Calculated properties

| crystal | case | theory | remark | energy relative to the polar orthorhombic Pca2_1 film [meV per formula unit] |
|---|---|---|---|---|
| antipolar Pbca-Hf0.5Zr0.5O2 with 6.25% of the host cations replaced by titanium | clamped to the polar phase's (111) plane at +1% biaxial strain, in its own lowest orientation, one quasi-random Hf15Zr15Ti2O64 cell | PBEsol | not checked against measurements | -3.9 |
| tetragonal (P42/nmc) Hf0.5Zr0.5O2:La with La at a cation-site fraction of 6.25% and compensating V_O at an O-site fraction of 1.56% | clamped to the polar phase's (111) plane at +2% biaxial strain, in its own lowest orientation, one quasi-random Hf15Zr15La2O63 cell | r²SCAN+rVV10 | this method missed its lab check; the tetragonal cell is distorted, and is tetragonal only on average | 6.7 |
| non-polar orthorhombic (Pbcn) HfO2 | clamped to the polar phase's (001) plane at +2% biaxial strain, in its own lowest orientation | r²SCAN+rVV10 | not checked against measurements | 121.8 |
| polar orthorhombic (Pca21) Hf0.5Zr0.5O2 with Sc on 6.25% of the cation sites and compensating vacancies on 1.56% of the O sites | clamped to the polar phase's (001) plane at +3% biaxial strain, in its own lowest orientation, one quasi-random Hf15Zr15Sc2O63 cell | r²SCAN+rVV10 | not checked against measurements | -25.0 |
| polar o-Hf0.5Zr0.5O2 with 3.12% of the cations replaced by Mg and 1.56% of the O sites left vacant as compensation | clamped to the polar phase's (111) plane at -3% biaxial strain, in its own lowest orientation, one quasi-random Zr16Hf15MgO63 cell | PBEsol | not checked against measurements | 0.0 |
| Sr-substituted m-phase ZrO2 (P21/c) with a Sr cation fraction of 3.12% and a compensating O-vacancy fraction of 1.56% | clamped to the polar phase's (001) plane at -2% biaxial strain, in its own lowest orientation, one quasi-random Zr31SrO63 cell | r²SCAN+rVV10 | not checked against measurements | -12.8 |
| antipolar Pbca-Hf0.5Zr0.5O2 with 6.25% of the host cations replaced by cerium | clamped to the polar phase's (001) plane at +1% biaxial strain, in its own lowest orientation, one quasi-random Hf15Zr15Ce2O64 cell | r²SCAN+rVV10 | not checked against measurements | -14.2 |
| Ba-substituted m-phase HfO2 (P21/c) with a Ba cation fraction of 3.12% and a compensating O-vacancy fraction of 1.56% | clamped to the polar phase's (111) plane at 0% biaxial strain, in its own lowest orientation, one quasi-random Hf31BaO63 cell | LDA | not checked against measurements; the monoclinic phase is strongly distorted | 65.8 |